* interstitial H near the interface of monoclinic ZrO2(001) on amorphous SiO2, 6.3 Å into the amorphous SiO2 from interface 1, bonded to 1 O at charge +1, bonded to 1 Si at charge -1, Fermi level at the VBM of monoclinic ZrO2, against H2 molecules: r2SCAN meta-GGA (remark: one site in one model; its depth differs with its charge; not checked against measurements) formation energy (q = +1) -1.51 eV
* CH$_{3}$CHI adsorbed on Ru(0001) with a precoverage of 2.0 CH$_{2}$CHCHCH$_{2}$ nm⁻², lateral cell area: 1.02 nm²: optB88-vdW//rev-vdW-DF2 (remark: the same calculation in rev-vdW-DF2 missed its lab check on clean surfaces; an adsorbed state may be short-lived) formation energy relative to CH$_{4}$(g), HI(g) and H$_{2}$(g) 1.91 eV, coverage-induced change in adsorption energy from the clean surface (positive if weaker) -0.09 eV
* interstitial oxygen near the interface of a HfO$_{2}$/SiO$_{2}$ stack on Si$_{0.75}$Ge$_{0.25}$(001) strained to the Si lattice, 0.0 Å into the Si0.75Ge0.25 from interface 1, the upper (001) face of Si0.75Ge0.25 against SiO2, bonded to 2 Si at charge 0, bonded to 2 Si at charge -2, Fermi level at the VBM of Si0.75Ge0.25, against O2 molecules: HISS (remark: one site in one model; its rebonding leaves an atom further out short of a bond; not checked against measurements) formation energy (q = -2) 0.57 eV
* SiH$_{3}$ adsorbed on a PtSi(011) slab (axes b < a < c), Si-terminated and precovered with 6.3 Cl per nm², lateral cell area: 1.58 nm²: rev-vdW-DF2 (remark: this method missed its lab check on clean surfaces; the surface itself rearranges) formation energy relative to SiH$_{4}$(g) and H$_{2}$(g) -0.28 eV, coverage-induced change in adsorption energy from the clean surface (positive if weaker) 0.61 eV